Ca4PdAu2Ag [No. 166], (11-20) surface, thickness t = 5.0 Å / r2SCAN / workfunction 2.53 eV
NiAu2, (001)-oriented film, ≈13 Å thick, Au → Ag substitution at the outermost Au sites / LDA / workfunction 4.42 eV
SrMg2Cu2Sn2 [No. 166], (11-20) surface, thickness t = 11.2 Å / r2SCAN / workfunction 3.90 eV
SrMgAu2Ga2 [No. 164], (10-10) surface, thickness t = 15.4 Å / r²SCAN+SOC / workfunction 4.35 eV
Hf2TaSe6 [No. 12], nanosheet, thickness of 2 layers / rVV10 / workfunction 5.07 eV
Ti2TaMo3 [No. 99], (110) surface, thickness t = 8.9 Å / r²SCAN+SOC / workfunction 4.59 eV
La3Mn2N5 [No. 71], (010) surface, thickness t = 3.7 Å / PBEsol (remark: not the ground state) / workfunction 2.76 eV
BaSr4Ca8 [No. 12], (110) surface, thickness t = 10.3 Å / optB88-vdW / workfunction 2.67 eV
TiIrO4 [No. 31], (010) surface, thickness t = 9.1 Å / PBEsol / workfunction 6.01 eV
TaW2SnS8, chlorine at the sulfur position (next to 3 W) in a sheet, 1/32 substitution / PBEsol (remark: doubtful) / workfunction 5.80 eV
PtNi2, (010)-oriented film, ≈11 Å thick, Ni → Fe substitution at the outermost Ni sites / PBEsol / workfunction 5.21 eV
BaY3Ru, (001)-oriented film, thickness t ≈ 13 Å (ordered-cell indices), La substitution at the outermost Ba sites / vdW-DF-cx (remark: doubtful) / workfunction 2.16 eV